TiN(001)/a-HfO2/TiN(001) stack, added O atom (bonded to 4 Ti at 1.89 to 1.90 Å; 3.2 Å into the electrode from the electrode's outer plane) at interstitial O (3.2 Å into the electrode from the electrode's outer plane) in a stack by r2SCAN ΔSCF (remark: atoms' shifts narrowly missed their lab check; one small model of the interface; the stack has a lower, rebuilt form) → EB(O 1s) relative to EF, calibrated to one measured peak 530.49 eV
hydroxylated alpha-phase Al2O3 (0001) with 15.3 × 10¹⁴ bridging OH groups per cm², O atom (in C2H6AlO3; bonded to H, O and Al; donating an H bond to O) of the adsorbed product of the step O-AlMe2* + O3 → O-AlMe(CH2-OOOH)* (earlier: AlMe3 monomer binds at O-H and loses Me as CH4), coverage 0.73 per nm² by r2SCAN ΔSCF on r2SCAN+rVV10 geometries (remark: its lab check passed, but had no case like this; the product may have lower forms) → EB(O 1s) (adsorbate-free surface E_vac = 0, calibrated to one experimental line) 537.62 eV, O 1s core-level shift with respect to the substrate line 3.38 eV, initial-state contribution to the substrate-referenced oxygen 1s binding-energy shift 3.40 eV, relaxation contribution to the O 1s chemical shift with respect to the substrate peak -0.02 eV
hydroxylated α-cristobalite SiO2(101) (single silanols, 4.9 OH/nm²), O atom (in a molecule with no bond to the surface; bonded to H and C; accepting 2 H bonds from O, donating an H bond to O) of intact adsorbed BuOH, coverage 0.61 per nm² by r2SCAN ΔSCF on r2SCAN+rVV10 geometries (remark: its lab check passed, but had no case like this) → EB(O 1s) (adsorbate-free surface E_vac = 0, calibrated to one experimental line) 538.77 eV, O 1s core-level shift with respect to the substrate line 0.80 eV, initial-state contribution to the substrate-referenced oxygen 1s binding-energy shift 0.59 eV, relaxation contribution to the O 1s chemical shift with respect to the substrate peak 0.21 eV
hydroxylated (111)-oriented MgO slab with 13.1 bridged OH groups per nm², O atom (in ClMoO2; bonded to Mo; accepting an H bond from O; one of 2 alike) of the adsorbed product of the step O-H* + MoO2Cl2 → O-MoO2Cl* + HCl, coverage 1.09 per nm² by PBEsol ΔSCF on r2SCAN+rVV10 geometries (remark: its lab check passed, but had no case like this; the product may have lower forms; less sure, as electrons probably drifted into a level that the hole pulls down) → EB(O 1s) (adsorbate-free surface E_vac = 0, calibrated to one experimental line) 533.38 eV, O 1s core-level shift with respect to the substrate line 1.01 eV
OH/H-terminated Si(100)-(2×1) (one of each per dimer, all OH on the same side of the dimer row), surface O atom (bonded to H and Si, and to Al of the adsorbate; donating an H bond to O; level with the adsorbate-free surface's top heavy atom) beside intact adsorbed AlHMe2, coverage 0.85 per nm² by PBEsol ΔSCF on r2SCAN+rVV10 geometries (remark: its lab check passed, but had no case like this) → EB(O 1s) (adsorbate-free surface E_vac = 0, calibrated to one experimental line) 537.43 eV
adsorbate-free Cu(111), O atom (bonded to H and C, and to Cu of the surface) of intact adsorbed BuOH, coverage 1.14 per nm² by PBEsol ΔSCF on r2SCAN+rVV10 geometries (remark: its lab check passed, but had no case like this) → EB(O 1s) (EF = 0, calibrated to one experimental line) 532.83 eV
Mo(110), with half a layer of O in threefold hollows (2×1), O atom (bonded to C, and to 2 Mo of the surface) of intact adsorbed CF3COOH, coverage 0.89 per nm² by r2SCAN ΔSCF on r2SCAN+rVV10 geometries (remark: its lab check passed, but had no case like this; at best metastable, as a reacted form is lower) → EB(O 1s) (EF = 0, calibrated to one experimental line) 532.93 eV
amorphous Si2N2O with 1.7 NH2, 3.4 OH and 3.4 NH per nm², O atom (in C2H4O; bonded to C, and to Si of the surface) of reacted MeCHO (turned into C2H6NO (with NH2 from the slab, on Si)), coverage 0.85 per nm² by PBEsol ΔSCF on r2SCAN+rVV10 geometries (remark: its lab check passed, but had no case like this; one small patch, and a learned potential made the glass; the surface is metastable, as it has a lower form; other products may be lower) → EB(O 1s) (adsorbate-free surface E_vac = 0, calibrated to one experimental line) 537.24 eV, O 1s core-level shift with respect to the substrate line 0.89 eV
(0001)-oriented 4H-SiC with all top-layer Si atoms capped 1:1 by H, O atom (in H3O4Ru; bonded to H and Ru, and to Si of the surface; O-Ru 2.25 Å, O-surface Si 1.70 Å) of reacted RuO4 (split into ORu (on C and Si) and 3 × OH (with H from the slab, on Si)), coverage 1.02 per nm² by r2SCAN ΔSCF on r2SCAN+rVV10 geometries (remark: its lab check passed, but had no case like this; other products may be lower) → EB(O 1s) (adsorbate-free surface E_vac = 0, calibrated to one experimental line) 538.03 eV
clean RuO2(110) surface, surface O atom (bonded to 2 Ru; level with the surface's top heavy atom; one of 6 alike) by PBEsol ΔSCF on r2SCAN+rVV10 geometries → EB(O 1s) (EF = 0, calibrated to one experimental line) 528.88 eV, O 1s core-level shift with respect to the substrate line -0.96 eV
hydroxylated w-ZnO(0001) with a bridging OH coverage of 5.6 nm⁻², surface O atom (bonded to Zn, and to W of the adsorbate; 0.5 Å above the adsorbate-free surface's top heavy atom) beside the adsorbed product of the step O-H* + WF6 → O-WF5* + HF, coverage 0.92 per nm² by PBEsol ΔSCF on r2SCAN+rVV10 geometries (remark: its lab check passed, but had no case like this; the slab has an unscreened polarization field; the slab's own field lowers the top's lines by roughly 0.2 eV against the substrate's; the product may have lower forms; less sure, as electrons probably drifted into a level that the hole pulls down) → EB(O 1s) (adsorbate-free surface E_vac = 0, calibrated to one experimental line) 533.89 eV, O 1s core-level shift with respect to the substrate line 0.36 eV
hydroxylated m-HfO2(-111) slab with 2.3 singly coordinated and 2.3 bridge-bonded OH groups per nm² of surface, surface O atom (bonded to Hf, and to Hf of the adsorbate; accepting an H bond from O; level with the adsorbate-free surface's top heavy atom) beside the adsorbed product of the step O-Hf(C5H5)(NMe2)2* + O3 → O-Hf(NMe2)2(C5H5O3)* (earlier: HfCp(NMe2)3 binds at O-H and loses NMe2 as HNMe2), coverage 0.76 per nm² by HSE06 ΔSCF on r2SCAN+rVV10 geometries (remark: its lab check passed, but had no case like this; the product may have lower forms) → EB(O 1s) (adsorbate-free surface E_vac = 0, calibrated to one experimental line) 535.00 eV, O 1s core-level shift with respect to the substrate line -0.19 eV
amorphous Al2O3 between Mo(110) electrodes, O atom (bonded to 3 Al at 1.75 to 1.85 Å; 3.2 Å into the amorphous Al2O3 from the electrode's outer plane) in a stack by r2SCAN ΔSCF (remark: atoms' shifts narrowly missed their lab check; one small model of the interface; the stack has a lower, rebuilt form; the oxide's binding energies are probably too high) → EB(O 1s) relative to EF, calibrated to one measured peak 531.30 eV
clean IrO2(110) surface by RPBE ΔSCF on r2SCAN+rVV10 geometries (remark: its lab check passed, but had no case like this; the thin slab distorts) → bulk O 1s binding energy (interior line, referenced to the Fermi level, calibrated to one measured line) 530.30 eV
adsorbate-free Rh(111), O atom (bonded to H and C, and to Rh of the surface) of intact adsorbed MeOH, coverage 1.01 per nm² by PBEsol ΔSCF on r2SCAN+rVV10 geometries → EB(O 1s) (EF = 0, calibrated to one experimental line) 532.93 eV
TiN(111) slab capped by a complete O plane in place of the next N plane, with one O–H bond per three capping O atoms, O atom (bonded to Mo, and to Ti of the surface; accepting an H bond from O) of intact adsorbed MoOCl4, coverage 1.08 per nm² by r2SCAN ΔSCF on r2SCAN+rVV10 geometries (remark: its lab check passed, but had no case like this; an idealized termination; a bond of the surface opens) → EB(O 1s) (EF = 0, calibrated to one experimental line) 530.15 eV
AlN(10-10), with one OH on each top Al and one H on each top N, surface O atom (bonded to H and Al, and to Hf of the adsorbate; donating an H bond to O; level with the adsorbate-free surface's top heavy atom) beside the adsorbed product of the step O-H* + HfCl4 → O-HfCl3* + HCl, coverage 1.08 per nm² by HSE06 ΔSCF on r2SCAN+rVV10 geometries (remark: its lab check passed, but had no case like this; the surface is metastable, as it has a lower form; the product may have lower forms) → EB(O 1s) (adsorbate-free surface E_vac = 0, calibrated to one experimental line) 537.12 eV
clean RuAl(110) surface, O atom (bonded to C) of intact adsorbed CO, coverage 1.00 per nm² by RPBE ΔSCF on r2SCAN+rVV10 geometries (remark: its lab check passed, but had no case like this) → EB(O 1s) (EF = 0, calibrated to one experimental line) 531.74 eV
bare monoclinic-phase ZrO2 (-111) substrate, surface O atom (bonded to 2 Zr, and to Hf of the adsorbate; 0.1 Å above the adsorbate-free surface's top heavy atom) beside the adsorbed product of the step HfCl4 → HfCl3* + Cl*, coverage 0.75 per nm² by r2SCAN ΔSCF on r2SCAN+rVV10 geometries (remark: its lab check passed, but had no case like this; the product may have lower forms) → EB(O 1s) (adsorbate-free surface E_vac = 0, calibrated to one experimental line) 535.40 eV, O 1s core-level shift with respect to the substrate line 0.25 eV, initial-state contribution to the substrate-referenced oxygen 1s binding-energy shift 0.08 eV, relaxation contribution to the O 1s chemical shift with respect to the substrate peak 0.17 eV
orthorhombic Hf0.5Zr0.5O2 sandwiched between two TiN(111) electrodes, O atom (bonded to 2 Hf at 1.99 to 2.10 Å and 1 Zr at 2.13 Å; 3.6 Å into the orthorhombic Hf0.5Zr0.5O2 from the electrode's outer plane that the polarization points away from) in a stack by LAK ΔSCF on r2SCAN geometries (remark: atoms' shifts narrowly missed their lab check; one small model of the interface; the stack's own moments are left out; the oxide's binding energies are probably too high) → EB(O 1s) relative to EF, calibrated to one measured peak 531.47 eV
Ir(111), with a quarter layer of O in fcc hollows (2×2), surface O atom (bonded to H and 2 Ir; donating an H bond to O; 0.4 Å above the adsorbate-free surface's top heavy atom) beside reacted CF3COOH (split into C2F3O2 (on Ir) and H (on O)), coverage 0.98 per nm² by RPBE ΔSCF on r2SCAN+rVV10 geometries (remark: its lab check passed, but had no case like this; other products may be lower) → EB(O 1s) (EF = 0, calibrated to one experimental line) 530.68 eV
clean amorphous InGaZnO4 surface, surface O atom (bonded to 2 Ga and Zn; 3.1 Å below the surface's top heavy atom) by r2SCAN ΔSCF on r2SCAN+rVV10 geometries (remark: its lab check passed, but had no case like this; one small patch, and a learned potential made the glass) → O 1s core ionization energy (vacuum-level reference, calibrated using one measured peak) 536.43 eV, O 1s core-level shift with respect to the substrate line 0.40 eV, initial-state contribution to the substrate-referenced oxygen 1s binding-energy shift 0.19 eV, relaxation contribution to the O 1s chemical shift with respect to the substrate peak 0.21 eV
monoclinic ZrO2(010) sandwiched between TiN(001) electrodes, O atom (bonded to 2 Zr at 1.96 to 2.24 Å and 1 Ti at 1.98 Å; 2.0 Å into the monoclinic ZrO2(010) from the electrode's outer plane) in a stack by PBEsol ΔSCF on r2SCAN geometries (remark: atoms' shifts narrowly missed their lab check; one small model of the interface; the stack has a lower, rebuilt form; the stack's own moments are left out; the oxide's binding energies are probably too high) → EB(O 1s) relative to EF, calibrated to one measured peak 530.49 eV
monoclinic HfO2(001) between TaC(001) electrodes, O atom (bonded to 3 Hf at 2.02 to 2.38 Å and 1 Ta at 2.20 Å; 2.1 Å into the monoclinic HfO2(001) from the electrode's outer plane) in a stack by LAK ΔSCF on r2SCAN geometries (remark: atoms' shifts narrowly missed their lab check; one small model of the interface; the oxide's binding energies are probably too high) → EB(O 1s) relative to EF, calibrated to one measured peak 531.41 eV